compound & space group & case & measured & method & remark & electron affinity (EA) [eV] \\
\hline
zirconium(IV) oxide & P42/nmc, tetragonal & (1 0 1) surface, terminated by O over O and 2 Zr, from the bulk band edges & ZrO2 (phase not stated): electron affinity 2.07 eV & r2SCAN meta-GGA & - & 2.86 \\
HgCd2Te3 & Cc & (101) surface, ending in HgCd2Te3 over HgCd2Te3, from the bulk band edges & - & HSE06 hybrid DFT & - & 4.56 \\
Ho(OH)3 & P63/m & (11-20) surface, ending in 2 H over O and O, from the bulk band edges & - & HSE06 hybrid DFT & 4f levels left out & 1.03 \\
Cs3Tl2Cl9 & R-3c & (10-11) surface, ending in Cl (out of CsCl3) over CsCl2 (out of CsCl3) and Tl, from the bulk band edges & - & HSE06 hybrid DFT & - & 4.84 \\